Simulation summary

[r²SCAN] ThOs2B2 in Fddd, Ir substituting for Os, 25% Ir: density of states within about 0.4 eV of the Fermi level = 0.407 states/eV per atom
[LAK] Sn₂S₂SeTe, sheet (remark: doubtful): ionization energy = 5.11 eV
[PBEsol] ordered Ta₀.₅Nb₀.₅Ru in P4/mmm, (110) surface plane, t_film = 4.3 Å: surface energy = 2.60 J/m2
[PBEsol] CoAgAl₂ in P4/mmm, Ge-for-Al substitution, (001) biaxial strain ε∥ = -2.4% (ordered-cell indexing), 6.25% Ge: density of states within about 0.4 eV of the Fermi level = 0.402 states/eV per atom, spin polarisation near the Fermi level = 6.35 %, net spin moment of the cell = 3.894 μB, largest spin moment on one atom = 0.485 μB